Simulation summary

Within r²SCAN + harmonic transition-state theory, interstitial F diffusion in cubic RuTi (space group Pm3̄m) (remark: not checked against measurements; most of the impurity would be trapped at vacancies, so a measured diffusivity would be lower) is found to have a log₁₀ D (D in m²/s) at 100 °C of -16.1, a log₁₀ D (D in m²/s) at 400 °C of -12.3, a log₁₀ D (D in m²/s) at 800 °C of -10.5, an activation energy for diffusion from the Arrhenius slope at 400 °C of 0.64 eV and a log10 of the diffusion pre-exponential factor D0 (m²/s) at 400 °C of -7.5.